First-principles data

dissociation of adsorbed TiI₃ into adsorbed TiI₂ and an adsorbed I atom on Al-terminated γ-TiAl(110) by rev-vdW-DF2 (remark: this method missed its lab check) -> activation barrier from the adsorbed reactant 0.32 eV
Cu₃Al (Pmmn, orthorhombic), jump of one matrix aluminum atom into an adjacent vacant aluminum site, 3.63 Å hop, jump vector (-0.5, -0.5, -0.33) in fractional coordinates, a < b by PBEsol (remark: not checked against measurements) -> energy barrier 3.12 eV
ordered Hf₀.₅Zr₀.₅O₂ (Pc, monoclinic), oxygen–oxygen complex (Oᵢ–Oᵢ), polar orthorhombic phase, Hf and Zr in alternate (001) planes, charge 0, on the O site with 2 Zr at 2.04 to 2.16 Å and 1 Hf at 2.13 Å, atom: Zr with 8 O at 2.03 to 2.31 Å, 2.1 Å from the defect by HSE06 ΔSCF on r2SCAN geometries (remark: such values missed their lab check, which had only other elements) -> core-level Zr 3d binding-energy shift (relative to the perfect crystal) -0.12 eV
monoclinic HfO₂, molybdenum interstitial (Moᵢ), μ_tot(q = +2) = 2 μB, μ_tot(q = +1) = 1 μB, q = +1 in a metastable atomic configuration by DD-r2SCAN -> transition level above valence band (+2/+1) 4.13 eV, transition level below conduction band (+2/+1) 2.45 eV
isolated neutral Xe–Tl atom pair, lowest-energy state found, with respect to the isolated atoms by scalar-relativistic LDA (remark: not checked against measurements; lacks spin-orbit coupling, which matters here) -> interaction energy (3.25 Å apart) -0.157 eV, interaction energy (3.5 Å apart) -0.165 eV
Si(110) with a single hydrogen atom chemisorbed on each first-layer silicon atom, etch step (*Si)(*SiH)2SiH + HCl(g) → (*Si)(*SiH)SiHCl + *SiH2 (HCl breaking the Si-Si chain bond), lateral cell size: 1.25 nm² by rev-vdW-DF2//r2SCAN+rVV10 (remark: not checked against measurements) -> adsorption energy before reaction (negative if bound) -0.15 eV, reaction energy (from the separated reactants to the product) 0.13 eV
amorphous phase of In-Ga-Zn-O with 3:1:2 cation stoichiometry, O atom (bonded to 3 In and 1 Zn; 3.24 Å from the defect) at interstitial H (charge -1; as H on metal; nearest metals In at 1.7 Å, Ga at 1.9 Å, Zn at 2.9 Å, Ga at 3.0 Å and Ga at 3.2 Å) by LAK on r2SCAN geometries (remark: such values missed their lab check; a learned potential made the glass; usually not the lowest form at this charge) -> quadrupole coupling C_Q of ¹⁷O -1.55 MHz
β-phase Si₃N₄ (0001) surface functionalized with NH₂ at 6.0 groups/nm² and NH at 6.0 groups/nm², etch step (*N)HfF3 + H2O(g) → *NH + HfF3(OH)(g) (H2O breaking the last Hf-N back bond; once the site has reacted with 2 HF; Hf in place of the reacting Si atom; the site also has a dative bond to *NH2), lateral cell size: 1.50 nm² by transition-state theory on HSE06-D3(BJ)//r2SCAN+rVV10 with a ωB97M-V cluster correction (remark: r2SCAN+rVV10 missed its lab check on barriers; the products lie above the transition state) -> log10 of the rate of crossing the barrier in s⁻¹ (from the gas at 1 Torr, per free site, 25 °C) -3.0, log10 of the rate of crossing the barrier in s⁻¹ (from the gas at 1 Torr, per free site, 250 °C) -1.3, log10 of the rate of crossing the barrier in s⁻¹ (from the gas at 1 Torr, per free site, 600 °C) -0.2, log10 of the rate constant of crossing the barrier in s⁻¹ (from the adsorbed state, 25 °C) 1.2, log10 of the rate constant of crossing the barrier in s⁻¹ (from the adsorbed state, 250 °C) 5.9, log10 of the rate constant of crossing the barrier in s⁻¹ (from the adsorbed state, 600 °C) 8.4
adlayer of WCp on W(110), periodic surface cell of 1.78 square nanometres by rev-vdW-DF2 -> work function (5.1 per nm²) 3.61 eV, mean Bader charge per adsorbate (5.1 per nm²) -0.36 e
Li₂BaSi (Pmmn, orthorhombic), at the r2SCAN equilibrium geometry, lattice constants ordered a < c < b by HSE06 (remark: its Fermi surface is small, so slight doping could change this greatly) -> product ρλ of resistivity and mean free path (constant mean free path, along a) 250 ×10⁻¹⁶ Ω m², product ρλ of resistivity and mean free path (constant mean free path, along b) 554 ×10⁻¹⁶ Ω m², product ρλ of resistivity and mean free path (constant mean free path, along c) 451 ×10⁻¹⁶ Ω m², product ρλ of resistivity and mean free path (constant mean free path, from the conductivity's mean over directions) 374 ×10⁻¹⁶ Ω m²
rhombohedral LaAlO3 (R-3c), vacancy of Al next to a vacancy of O, in its lowest form at each charge by HSE06 (remark: rough, as the host's stress is far from linear; not checked against measurements) -> lowest principal value of the elastic dipole (positive if it expands the crystal) (charge -3, Fermi level at the valence band top) 3.3 eV, middle principal value of the elastic dipole (positive if it expands the crystal) (charge -3, Fermi level at the valence band top) 11.2 eV, highest principal value of the elastic dipole (positive if it expands the crystal) (charge -3, Fermi level at the valence band top) 12.3 eV
low-density amorphous structure of InGaZnO₄ at 5.53 grams per cubic centimetre, O atom (bonded to 1 In and 2 Ga; 2.63 Å from the defect) at interstitial H (charge -1; as a hydroxyl; nearest metals Ga at 2.4 Å, In at 2.8 Å, In at 2.8 Å, Ga at 2.9 Å and Zn at 2.9 Å) by HSE06 on r2SCAN geometries (remark: such values missed their lab check; a learned potential made the glass; it may ionize in a larger cell; metals trap two of the electrons, and in HSE06 such forms are almost never as stable as charge +1; includes a lasting rearrangement of the glass) -> quadrupole coupling C_Q of ¹⁷O 4.67 MHz
(111) face of germanium capped with chlorine atoms, reaction SiH3(g) + Cl* → SiH3Cl(g) (abstraction by a radical) at a surface Ge atom, 1.25 nm² simulation cell by RPBE//r2SCAN+rVV10 (remark: r2SCAN+rVV10 missed its lab check on barriers) -> activation barrier (from the adsorbed state) 0.08 eV, transition-state energy (relative to the separated reactants) 0.15 eV
Mo₃Al (Pm3̄n, cubic), fluorine trapped by the molybdenum vacancy, F coordinated by 1 Al and 2 Mo by r2SCAN (remark: rough, from a coarse k-mesh) -> relaxation volume 0.4 Å³
amorphous Ga₂O₃, Ga atom (bonded to 4 O; to 5 O without the defect; 3.53 Å from the defect) at an O vacancy holding one H (charge -1; as H on metal; the missing O was bonded to 3 Ga; nearest metals Ga at 1.5 Å, Ga at 1.7 Å, Ga at 2.2 Å, Ga at 2.9 Å and Ga at 3.4 Å) by r2SCAN (remark: such values missed their lab check; a learned potential made the glass; metals trap two of the electrons, and in HSE06 such forms are almost never as stable as charge +1; includes a lasting rearrangement of the glass) -> quadrupole coupling C_Q of ⁷¹Ga -11.1 MHz, field-gradient asymmetry η 0.64
tetragonal GeO₂, nitrogen–hydrogen complex (N_O–Hᵢ), charge +1, spin 1/2, about Cs symmetry, nucleus: O with 3 Ge at 1.88 to 1.91 Å, 2.68 Å from the atom with the most spin, mean of 2 alike by r2SCAN on HSE06 geometries (remark: in a test radical the isotropic part was over 25% off the all-electron value) -> isotropic ¹⁷O hyperfine coupling a -1.95 MHz, axial ¹⁷O hyperfine coupling b (A∥ = a + 2b) -3.02 MHz